{"compound": "CH3C(CH3)CHC(CH3)CH3 on Ru(0001)", "method": "rev-vdW-DF2", "remark": "some starts fell apart, so it may be short-lived", "nearest-neighbour C_ads–Ru_surf distance [angstrom]": 2.17, "longest C–C bond in the adsorbed species [angstrom]": 1.52}
{"compound": "non-crystalline In-Zn oxide of metal composition In:Zn = 1:3", "system": "O atom (bonded to 2 In and 2 Zn; 2.86 Å from the defect) at an O vacancy (charge +2; the missing O was bonded to 2 In and 1 Zn; nearest metals In at 2.3 Å, Zn at 2.3 Å, In at 2.7 Å, Zn at 2.8 Å and Zn at 2.9 Å)", "method": "LAK on r2SCAN geometries", "remark": "such values missed their lab check; a learned potential made the glass; the sign means little, as η is near 1", "oxygen-17 quadrupolar coupling C_Q [MHz]": -2.31}
{"compound": "aqueous equilibrium H2P2O7²⁻ ⇌ HP2O7³⁻ + H⁺", "system": "ligand, in any protonation state: pyrophosphate", "method": "ωB97M-V/C-PCM//B3LYP-D4 with no outer waters and a literature proton hydration energy", "remark": "the same calculation in ωB97M-V/SMD missed its lab check", "ionisation constant pKa at 25 °C": 16.5}
{"compound": "amorphous SiO2 with 4.1 OH/nm²", "system": "reaction O-H* + HfCl4 → O-HfCl3* + HCl at a full inhibitor layer of methanesulfonic acid (bound by MeSO3H + OH* → CH3SO3* + H2O; 3.4 per nm²), 1.45 nm² cell, gas at 10 Pa", "method": "transition-state theory on ωB97M-V//r2SCAN+rVV10", "remark": "not checked against measurements; one patch of a glass that a learned potential made; the slab has a lower form; with estimated vibrations", "log10(net TOF / s⁻¹) at 150 °C, without competing reactions": -6.2, "log10(net TOF / s⁻¹) at 250 °C, without competing reactions": -3.0, "log10(net TOF / s⁻¹) at 350 °C, without competing reactions": -2.5}